First-principles data

## tantalum nitride (P-62m), calcium diffusion by exchange with a vacancy, substitutional on the Ta site, paired with V_Ta
r²SCAN results
Bader charge of Ca (in the lowest state): 1.29 e
magnetic moment of Ca (in the lowest state): 0 μB
relaxation volume (in the lowest state): 1.6 Å³
shortest Ca-N distance (in the lowest state): 2.27 Å
shortest Ca-Ta distance (in the lowest state): 2.90 Å

## lone calcium atom on a free-standing one-layer 1T-TiS2 membrane with one missing S atom in the top face, deposited from above, final relaxed position
r2SCAN+rVV10 results
Bader charge of Ca: 1.55 e
shortest Ca-S distance: 2.66 Å
shortest Ca-Ti distance: 3.30 Å